Re3SnS4Te4 (space group R3m), neutral Sn-on-Te antisite (next to 2 Re and 1 Sn), 24-atom cell, from the pure elements | DFT-r2SCAN | formation energy: 0.95 eV
Co₃Ni₄Cu intermetallic (space group P2/m), Cᵢ[0] defect, 32-atom supercell, referenced to the pure elements | r²SCAN+rVV10 (remark: doubtful: it includes the strain energy of another functional's geometry) | formation energy: 1.09 eV
cadmium zinc selenide Cd₂ZnSe₃ (space group P31m), Te_Se defect (next to 3 Cd and 1 Zn), site fraction 1/18 | DFT-HSE06 (remark: doubtful: it includes the strain energy of another functional's geometry) | energy of substitution: 0.60 eV
RhAuSn2 (space group P-3m1), (10-10) surface, 10.8 Å film | DFT-r2SCAN | surface energy per unit area: 0.92 J m⁻²
indium bismuth antimonide In₄Bi₃Sb (space group I4mm) | DFT-HSE06 | computed band gap E_g: 0.00 eV
scandium hafnium nitride ScHf₅N₆ (space group C2/m), Sc_Hf[0] defect (site 1 of 3), 36 atoms/cell | HISS | DOS within ~0.4 eV of E_F: 0.237 states/eV per atom
GaInSe₃TeZn (space group P1), Te_Se[0] defect (site 3 of 3), 35 atoms/cell | DFT-r2SCAN | computed largest eigenvalue gap in the neighborhood of the Fermi level: 1.529 eV | computed highest occupied to lowest unoccupied eigenvalue gap: 1.529 eV
silver zinc oxide Ag₆ZnO₈ (space group Fm-3m) | DFT-PBEsol | mean atomic volume: 15.3 Å³ per atom
iridium phosphide IrP₂ (space group P2₁/c), (010) surface, slab thickness = 14.5 Å | HISS | EA: 4.98 eV
zirconium iodide ZrI₂, Br_I defect (site 1 of 2) in a sheet, site fraction 1/24 | DFT-PBEsol | IP: 4.10 eV
strontium lanthanum iron oxide Sr₃LaFe₄O₁₂ (space group Im-3m), Nᵢ[0] defect, 40 atoms/cell | DFT-HSE06 (remark: doubtful) | total magnetic moment per cell: 33 μB
Au2Zn2In (space group P4/mbm), neutral In-on-Zn antisite, 30-atom cell | DFT-r2SCAN | average outward breathing displacement of the defect's nearest neighbours: 0.085 angstrom | greatest distance moved by any host atom: 0.132 angstrom